Computed values

the gas-phase addition WO2Cl2 + SiCl(CH3)3 → WO(Si(CH3)3(O))Cl3 was studied in PW6B95-D3(BJ)//ωB97X-D3(BJ) (remark: not checked against measurements), where its heat of reaction ΔH at 298 K equals -74.1 kJ/mol. Within ωB97M-V//ωB97X-D3(BJ), the gas-phase formation of Ga(NH2)3 and C2H6 from Ga(C2H5)(NH2)2 and NH3 by protonolysis is found to have a heat of reaction ΔH at 298 K of -44.2 kJ/mol, a reaction Gibbs free energy (T = 100 °C, p = 1 bar) of -45.9 kJ/mol, a reaction Gibbs free energy (T = 200 °C, p = 1 bar) of -47.0 kJ/mol, a reaction Gibbs free energy (T = 300 °C, p = 1 bar) of -48.2 kJ/mol and a reaction Gibbs free energy (T = 400 °C, p = 1 bar) of -49.5 kJ/mol. Within PW6B95-D3(BJ)//ωB97X-D3(BJ), the gas-phase reaction Hf(CH3)2Cp2 + Si(OH)(NH2)3 → Hf(OSi(NH2)3)(CH3)2Cp + CpH (second reactant: a molecular model of a silanol on nitride; surface modeled: silicon nitride) (remark: not checked against measurements; the new group bends back onto the metal, which a surface may not allow) is found to have a heat of reaction ΔH at 298 K of -1.8 kJ/mol. Within PBE0-D3(BJ)//ωB97X-D3(BJ), the gas-phase ligand exchange Pt(acac)2 + SiH(CH3)3 → PtH(acac) + Si(CH3)3(OC(CH3)(CHC(CH3)(O))) (acac: acetylacetonate) (remark: not checked against measurements) is found to have a heat of reaction ΔH at 298 K of 114.4 kJ/mol. Within ωB97M-V//ωB97X-D3(BJ), vapor-phase SiF2 insertion into a bond of WBr5 producing W(SiBrF2)Br4 (remark: this method missed its lab check on transition metals' reaction enthalpies; strong spin-orbit coupling is left out; an atom bridges the metal and another atom in the product) is found to have a heat of reaction ΔH at 298 K of -149.2 kJ/mol, a reaction Gibbs free energy (T = 100 °C, p = 1 bar) of -81.1 kJ/mol, a reaction Gibbs free energy (T = 200 °C, p = 1 bar) of -62.3 kJ/mol, a reaction Gibbs free energy (T = 300 °C, p = 1 bar) of -43.5 kJ/mol and a reaction Gibbs free energy (T = 400 °C, p = 1 bar) of -24.8 kJ/mol. Within CCSD(T)//ωB97X-D3(BJ), the gas-phase ligand exchange AlH(CH3CH(CH3)O)(CH3) + BH3 → AlH2(CH3CH(CH3)O) + BH2CH3 (remark: not checked against measurements) is found to have a heat of reaction ΔH at 298 K of -6.1 kJ/mol. the gas-phase abstraction reaction of RhCl(CO)2 with GeH3 to give Rh(CO)2 and GeH3Cl was studied in PBE0-D3(BJ)//ωB97X-D3(BJ) (remark: the same calculation in ωB97M-V missed its lab check on transition metals' reaction enthalpies), where its heat of reaction ΔH at 298 K equals -42.0 kJ/mol. the gas-phase formation of Ti(HCOO)Cl3 and CH4 from Ti(CH3)Cl3 and HCOOH by protonolysis was studied in PBE0-D3(BJ)//ωB97X-D3(BJ) (remark: the same calculation in ωB97M-V missed its lab check on transition metals' reaction enthalpies), where its heat of reaction ΔH at 298 K equals -131.3 kJ/mol. Within ωB97M-V//ωB97X-D3(BJ), the gas-phase protolysis SiH3N(CH3)2 + H2O2 → SiH3OOH + HN(CH3)2 is found to have a heat of reaction ΔH at 298 K of -31.0 kJ/mol, a reaction Gibbs free energy (T = 100 °C, p = 1 bar) of -32.7 kJ/mol, a reaction Gibbs free energy (T = 200 °C, p = 1 bar) of -33.2 kJ/mol, a reaction Gibbs free energy (T = 300 °C, p = 1 bar) of -33.8 kJ/mol and a reaction Gibbs free energy (T = 400 °C, p = 1 bar) of -34.4 kJ/mol. Within r²SCAN-D4//ωB97X-D3(BJ), the gas-phase formation of Sn(CH3)3(PH2) and CH4 from Sn(CH3)4 and PH3 by protonolysis is found to have a heat of reaction ΔH at 298 K of -63.5 kJ/mol. the gas-phase abstraction Rh(EtCp)(CO)2 + F → Rh(cyclo[C(CH2CH2)CHCHCHCH])(CO)2 + HF was studied in r²SCAN-D4//ωB97X-D3(BJ) (remark: the same calculation in ωB97M-V missed its lab check on transition metals' reaction enthalpies), where its heat of reaction ΔH at 298 K equals -152.8 kJ/mol. the gas-phase oxidative addition WCp2 + SiH2Cl2 → W(SiH2Cl)Cp2Cl was studied in r²SCAN-D4//ωB97X-D3(BJ) (remark: the same calculation in ωB97M-V missed its lab check on transition metals' reaction enthalpies; strong spin-orbit coupling is left out), where its heat of reaction ΔH at 298 K equals -174.5 kJ/mol. Within r²SCAN-D4//ωB97X-D3(BJ), the gas-phase protolysis GeH4 + HBr → GeH3Br + H2 is found to have a heat of reaction ΔH at 298 K of -64.5 kJ/mol. Within r²SCAN-D4//ωB97X-D3(BJ), the gas-phase ligand-exchange reaction SiH2I2 + AlI3 → SiHI3 + AlHI2 (remark: not checked against measurements) is found to have a heat of reaction ΔH at 298 K of 64.5 kJ/mol. Within ωB97M-V//ωB97X-D3(BJ), the gas-phase reaction Mo(cyclo[CH2CHCHCHCHCHCH])(CO)2 + Si(CH3)(OSiH3)3 → Mo(cyclo[CH2CHCHCHCHCHCH])(Si(OSiH3)3)(CH3)(CO)2 (second reactant: a molecular model of a methyl; surface modeled: a low-k organosilicate) (remark: not checked against measurements; the path may end in a higher isomer of the product) is found to have a heat of reaction ΔH at 298 K of -29.0 kJ/mol, a reaction Gibbs free energy (T = 100 °C, p = 1 bar) of 47.8 kJ/mol, a reaction Gibbs free energy (T = 200 °C, p = 1 bar) of 68.6 kJ/mol, a reaction Gibbs free energy (T = 300 °C, p = 1 bar) of 89.3 kJ/mol and a reaction Gibbs free energy (T = 400 °C, p = 1 bar) of 109.8 kJ/mol. the gas-phase ligand exchange Ta(N(CH3)2)5 + SiH2Cl2 → Ta(N(CH3)2)4Cl + SiH2ClN(CH3)2 was studied in r²SCAN-D4//ωB97X-D3(BJ) (remark: not checked against measurements), where its heat of reaction ΔH at 298 K equals -75.3 kJ/mol. the abstraction RhH(PF3)4(g) + H(g) → Rh(PF3)4(g) + H2(g) was studied in PW6B95-D3(BJ)//ωB97X-D3(BJ) (remark: the same calculation in ωB97M-V missed its lab check on transition metals' reaction enthalpies), where its heat of reaction ΔH at 298 K equals -121.9 kJ/mol. the gas-phase ligand-exchange reaction W(CH3)3Br2 + Al(CH3)3 → W(CH3)4Br + Al(CH3)2Br was studied in PBE0-D3(BJ)//ωB97X-D3(BJ) (remark: not checked against measurements; strong spin-orbit coupling is left out), where its heat of reaction ΔH at 298 K equals -7.1 kJ/mol. Within r²SCAN-D4//ωB97X-D3(BJ), the gas-phase protolysis Pt(CH3)2(cod) + CH3CH(CH3)OH → Pt(CH3CH(CH3)O)(CH3)(cod) + CH4 (cod: 1,5-cyclooctadiene) (remark: the same calculation in ωB97M-V missed its lab check on transition metals' reaction enthalpies) is found to have a heat of reaction ΔH at 298 K of -40.1 kJ/mol. Within PBE0-D3(BJ)//ωB97X-D3(BJ), the gas-phase ligand-exchange reaction PtF6 + AlI3 → PtF5I + AlFI2 (remark: not checked against measurements; strong spin-orbit coupling is left out) is found to have a heat of reaction ΔH at 298 K of -210.2 kJ/mol. the gas-phase formation of MoCl2F2 and HCl from MoCl3F and HF by protonolysis was studied in r²SCAN-D4//ωB97X-D3(BJ) (remark: the same calculation in ωB97M-V missed its lab check on transition metals' reaction enthalpies), where its heat of reaction ΔH at 298 K equals 11.2 kJ/mol. Within r²SCAN-D4//ωB97X-D3(BJ), the gas-phase silylation Cu(P(CH3)3)(acac) + Si2H6 → Cu(P(CH3)3)(SiH3) + SiH3OC(CH3)(CHC(CH3)(O)) (acac: acetylacetonate) (remark: not checked against measurements) is found to have a heat of reaction ΔH at 298 K of 60.2 kJ/mol. Within ωB97M-V//ωB97X-D3(BJ), the gas-phase oxidative addition Rh(MeCp) + PH3 → RhH(MeCp)(PH2) (remark: this method missed its lab check on transition metals' reaction enthalpies) is found to have a heat of reaction ΔH at 298 K of -165.2 kJ/mol, a reaction Gibbs free energy (T = 100 °C, p = 1 bar) of -104.0 kJ/mol, a reaction Gibbs free energy (T = 200 °C, p = 1 bar) of -87.2 kJ/mol, a reaction Gibbs free energy (T = 300 °C, p = 1 bar) of -70.5 kJ/mol and a reaction Gibbs free energy (T = 400 °C, p = 1 bar) of -54.0 kJ/mol. the gas-phase ligand exchange MoO2F2 + SiH(CH3)3 → MoH(O)2F + SiF(CH3)3 was studied in CCSD(T)//ωB97X-D3(BJ) (remark: not checked against measurements), where its heat of reaction ΔH at 298 K equals -35.0 kJ/mol. the gas-phase ligand exchange SnCl2 + SiH2I2 → SnClI + SiH2ClI was studied in PW6B95-D3(BJ)//ωB97X-D3(BJ) (remark: not checked against measurements), where its heat of reaction ΔH at 298 K equals -27.6 kJ/mol. Within ωB97M-V//ωB97X-D3(BJ), WO2Cl2 + HCOOH → WO(HCOO)(OH)Cl2 (addition, gas phase) (remark: not checked against measurements) is found to have a heat of reaction ΔH at 298 K of -51.4 kJ/mol, a reaction Gibbs free energy (T = 100 °C, p = 1 bar) of 14.5 kJ/mol, a reaction Gibbs free energy (T = 200 °C, p = 1 bar) of 31.9 kJ/mol, a reaction Gibbs free energy (T = 300 °C, p = 1 bar) of 49.0 kJ/mol and a reaction Gibbs free energy (T = 400 °C, p = 1 bar) of 65.9 kJ/mol. the gas-phase formation of HfH2Cl2 and HCl from HfHCl3 and H2 by protonolysis was studied in r²SCAN-D4//ωB97X-D3(BJ) (remark: the same calculation in ωB97M-V missed its lab check on transition metals' reaction enthalpies), where its heat of reaction ΔH at 298 K equals 209.2 kJ/mol. Within ωB97M-V//ωB97X-D3(BJ), the gas-phase oxidative addition Mo(CH2CHCH2)Cp(CO) + CH4 → MoH(CH2CHCH2)(CH3)Cp(CO) (remark: this method missed its lab check on transition metals' reaction enthalpies; the path may end in a higher isomer of the product) is found to have a heat of reaction ΔH at 298 K of 0.5 kJ/mol, a reaction Gibbs free energy (T = 100 °C, p = 1 bar) of 59.2 kJ/mol, a reaction Gibbs free energy (T = 200 °C, p = 1 bar) of 74.8 kJ/mol, a reaction Gibbs free energy (T = 300 °C, p = 1 bar) of 90.2 kJ/mol and a reaction Gibbs free energy (T = 400 °C, p = 1 bar) of 105.4 kJ/mol. the gas-phase protolysis SiH2I2 + HBr → SiHBrI2 + H2 was studied in CCSD(T)//ωB97X-D3(BJ), where its heat of reaction ΔH at 298 K equals -71.5 kJ/mol. the gas-phase formation of AlI3 and CH4 from Al(CH3)I2 and HI by protonolysis was studied in PBE0-D3(BJ)//ωB97X-D3(BJ), where its heat of reaction ΔH at 298 K equals -133.8 kJ/mol. Within r²SCAN-D4//PBE0-D3(BJ), the gas-phase reaction CH3CH2NCH2 → C2H4 + CH2NH (remark: not checked against measurements) is found to have a ΔH_rxn at 298 K of 99.7 kJ/mol. the gas-phase formation of Hf(NH2)3Cl and HCl from Hf(NH2)2Cl2 and NH3 by protonolysis was studied in CCSD(T)//ωB97X-D3(BJ) (remark: the same calculation in ωB97M-V missed its lab check on transition metals' reaction enthalpies), where its heat of reaction ΔH at 298 K equals 90.2 kJ/mol.